First-principles data

Within DFT-PBE, neutral Li(Nb) in ferroelectric LiNbO3 (40-atom cell, from the pure elements) is found to have a formation energy E_f of 11.8 eV.
Neutral V(Li) (10-fold site) in Cd1 Ge2 Li2 Sn1 (space group R3m) (24-atom cell, from the pure elements) was studied in DFT-PBEsol, where its formation energy E_f equals 1.1 eV.
Neutral P(i) in Al2 As2 Ga1 P1 (space group P3m1) (24-atom cell, from the pure elements) was studied in DFT (LDA) (remark: doubtful: it includes the strain energy of another functional's geometry), where its formation energy E_f equals 2.8 eV.
Neutral V(Pt) in Fe6 Mn1 Pt1 (space group P4/mmm) (32-atom cell, from the pure elements) was studied in DFT-r2SCAN (remark: doubtful: it includes the strain energy of another functional's geometry), where its formation energy E_f equals 1.6 eV.
Neutral V(La) in Cu2 In1 La1 (space group Fm-3m) (32-atom cell, from the pure elements) was studied in DFT-r2SCAN (remark: doubtful: it includes the strain energy of another functional's geometry), where its formation energy E_f equals 1.0 eV.
Within DFT-r2SCAN, neutral V(As) (next to 1 Al and 3 Ga) in CuPt-ordered GaAlAs2 (space group R3m) (64-atom cell, from the pure elements) (remark: doubtful: it includes the strain energy of another functional's geometry) is found to have a formation energy E_f of 4.2 eV.
A neutral Al vacancy (site 1 of 3) in GaAl3O6 (space group Cm) (30-atom cell, from the pure elements) was studied in RPBE (remark: doubtful: it includes the strain energy of another functional's geometry), where its formation energy E_f equals 11.4 eV.
Within DFT (LDA), neutral C(i) in cubic ZrN (32-atom cell, N-rich) (remark: doubtful: it includes the strain energy of another functional's geometry) is found to have a formation energy E_f of 3.8 eV.
A neutral Ta vacancy (7-fold site) in Ta3B4 (space group Immm) (35-atom cell, B-rich) was studied in DFT-r2SCAN, where its formation energy E_f equals 1.2 eV.
Neutral V(As) in CuPt-ordered Ga2PAs (space group R3m) (28-atom cell, from the pure elements) was studied in WC (remark: doubtful: it includes the strain energy of another functional's geometry), where its formation energy E_f equals 2.3 eV.
Within DFT-PBE, neutral Ga(Mg) in inverse spinel MgGa2O4 (space group Imma) (28-atom cell, from the pure elements) is found to have a formation energy E_f of 3.3 eV.
Neutral Ga(As) in As1 Ga1 (32-atom cell, Ga-rich) was studied in DFT-r2SCAN (remark: doubtful), where its formation energy E_f equals 1.5 eV.
Within PET-OMat-S (machine-learned potential), neutral Sb(La) in Ba2 La1 O6 Sb1 (space group R-3) (40-atom cell, from the pure elements) is found to have a formation energy E_f of 6.0 eV.
Neutral B(i) in B1 Ga1 P2 (space group P3m1) (36-atom cell, from the pure elements) was studied in DFT-PBE (remark: doubtful: it includes the strain energy of another functional's geometry), where its formation energy E_f equals 2.9 eV.
Within r2SCAN+rVV10, a neutral Cd interstitial in MgCd3Zn4O8 (space group Cm) (32-atom cell, from the pure elements) (remark: doubtful: it includes the strain energy of another functional's geometry) is found to have a formation energy E_f of 3.2 eV.
Neutral V(Sn) in Ba3 O9 Sn2 Zr1 (space group P4/mmm) (30-atom cell, from the pure elements) was studied in PET-OMat-S (machine-learned potential), where its formation energy E_f equals 10.1 eV.